Simulation summary

## reaction Ru(chd)(CO)3* → Ru(chd)(CO)2* + CO* on Ru(0001), chd: 1,3-cyclohexadiene
rev-vdW-DF2 results
remark: this method puts whole depositions too far uphill
ΔE_rxn (species adsorbed separately): -0.52 eV

## PH* + * → H* + P* on Mo(110), with * a surface site
rev-vdW-DF2 results
remark: not checked against measurements
ΔE_rxn (species adsorbed separately): -0.76 eV